First-principles data

Cs₃RbBr₃I (Amm2) was studied in r2SCAN meta-GGA, where its average distance d_avg from Cs to the 6 nearest atoms equals 3.697 angstrom.

Within r2SCAN meta-GGA, Cs2CaThSe4 (P2/m) is found to have an average distance d_avg from Cs to the 6 nearest atoms of 3.633 angstrom.